DFT results

At the DFT-r2SCAN level, Hf$_3$In$_4$ in #127 shows a Fermi velocity of 2.39 10⁵ m/s.
At the DFT-r2SCAN level, PaOs$_2$ in #227 shows a Fermi velocity of 2.24 10⁵ m/s.
According to DFT-r2SCAN, Ta$_2$V$_3$Ga in #166 has a Fermi velocity of 2.90 10⁵ m/s.
At the DFT-r2SCAN level, ThPdIn in #189 shows a Fermi velocity of 3.76 10⁵ m/s.
According to DFT-r2SCAN, La$_3$Pt$_4$ in #148 has a Fermi velocity of 3.24 10⁵ m/s.
At the DFT-r2SCAN level, Y5GaGe2 in Cmcm shows a Fermi velocity of 1.42 10⁵ m/s.
At the DFT-r2SCAN level, Y$_4$ScGaGe$_2$ in #63 shows a Fermi velocity of 1.40 10⁵ m/s.
According to DFT-r2SCAN, NbV$_2$ in #227 has a Fermi velocity of 1.71 10⁵ m/s.
According to DFT-r2SCAN, ScHf2Si2 in P4/mbm has a Fermi velocity of 2.90 10⁵ m/s.
According to DFT-r2SCAN, Th2PaPt4 in I-42d has a Fermi velocity of 1.91 10⁵ m/s.
According to DFT-r2SCAN, Sc$_2$PtCd in #225 has a Fermi velocity of 5.30 10⁵ m/s.
At the DFT-r2SCAN level, HfMoSi in P-62m shows a Fermi velocity of 2.32 10⁵ m/s.